{"compound": "IrK₃F₇", "space_group": "#8", "system": "Ir-193 Mossbauer data", "method": "DFT-r2SCAN", "quadrupole splitting (Ir) [mm/s]": -6.31, "field gradient Vzz (Ir) [×10²¹ V/m²]": -40.8, "field gradient's asymmetry (Ir)": 0.15}
{"compound": "ordered CsHg₀.₅Cd₀.₅Br₃", "space_group": "#14", "method": "r²SCAN+rVV10", "field gradient Vzz (Hg) [×10²¹ V/m²]": -12.7, "field gradient's asymmetry (Hg)": 0.58}
{"compound": "K2Os(OH)6", "space_group": "P-1", "method": "DFT-r2SCAN", "sizes of spin moments (with spin-orbit coupling, Os) [μB]": 0.99}
{"compound": "C14 Laves phase Re₂Er", "method": "DFT-r2SCAN", "colour CIELAB (C*)": 5}
{"compound": "Fe3Ni", "space_group": "P2/m", "method": "r²SCAN+SOC", "orbital moments (spins along [1 0 −0.07], Ni) [μB]": 0.065}
{"compound": "Sr6Pd2Au", "space_group": "P-31m", "system": "197Au Mössbauer spectrum", "method": "DFT-r2SCAN", "quadrupole splitting (Au) [mm/s]": 0.03}
{"compound": "Co2Ni2Pt3", "space_group": "C2/m", "method": "DFT-r2SCAN", "field gradient's asymmetry (Co)": 0.81}
{"compound": "Sr2Zn2Sb2O", "space_group": "P63/mmc", "system": "electrons", "method": "HSE06+SOC", "highest power factor over relaxation time (300 K) [×10¹⁰ W/(m K² s)]": 13, "highest power factor over relaxation time (600 K) [×10¹⁰ W/(m K² s)]": 34, "highest power factor over relaxation time (900 K) [×10¹⁰ W/(m K² s)]": 58}
{"compound": "ZnAuCu₁₄", "space_group": "#38", "method": "DFT-r2SCAN", "field gradient Vzz (Au) [×10²¹ V/m²]": -5.58, "field gradient's asymmetry (Au)": 0.44, "quadrupole coupling size (Au) [MHz]": 73.8, "highest NQR line (Au) [MHz]": 38.0}
{"compound": "Cs2IrBrCl5", "space_group": "I4mm", "method": "r²SCAN+rVV10", "mean Bader charge (Cs) [e]": 0.87, "mean Bader charge (Ir) [e]": 1.19, "mean Bader charge (Br) [e]": -0.39, "mean Bader charge (Cl) [e]": -0.51}
{"compound": "Fe4S5", "space_group": "P4/n", "method": "DFT-r2SCAN", "mean spins with what they induce (Fe) [μB]": 3.57}
{"compound": "Rh₂Ni₄Co₃", "space_group": "#12", "method": "r²SCAN+SOC", "orbital moments (spins along [2 0 −1], Rh) [μB]": 0.065, "orbital moments (spins along b, Rh) [μB]": 0.065}